compound & space group & method & remark & result \\
\hline
MnPa4O10 & I4/m & r2SCAN+U & the magnetic order is undecided & net magnetization 0.2 μ_B/atom \\
TaRuSr$_{2}$O$_{6}$ & P2$_{1}$/c, #14 & r²SCAN & - & net magnetization 0.1 μ_B/atom \\
InGa2P3 & Imm2 & DD-r2SCANH with spin-orbit coupling & - & DD-r²SCANH E$_{g}$(min. direct) − E$_{g}$(fundamental) 0.05 eV \\
Ti$_{3}$GeC (011) surface & Cmcm, #63 & r²SCAN & - & work function φ 3.8 eV \\
In$_{3}$HgAu$_{4}$ (001) surface & Pmm2, #25 & r2SCAN+rVV10 & - & surface energy 0.8 J/m^2 \\
A15 Mo$_{3}$Ge & - & r²SCAN & - & spin polarization of the current (negative for minority spin) 0.00 %; lowest intraband plasma frequency over all polarization directions 5.77 eV; max. eigenvalue of the ω$_{p}$ tensor 5.77 eV; ρ × λ 9.5 10⁻¹⁶ Ω m²; resistivity times electron mean free path along the axis where the product is smallest 9.5 10⁻¹⁶ Ω m²; worst-axis ρλ product 9.5 10⁻¹⁶ Ω m² \\
Y$_{6}$PoO$_{12}$ & R$\bar{3}$, #148 & r2SCAN+rVV10 & - & ΔE$_{f}$ -3.4 eV per atom \\
SnZn$_{2}$Ni$_{5}$ & Cmmm, #65 & r²SCAN & - & ΔE$_{f}$ -0.1 eV per atom \\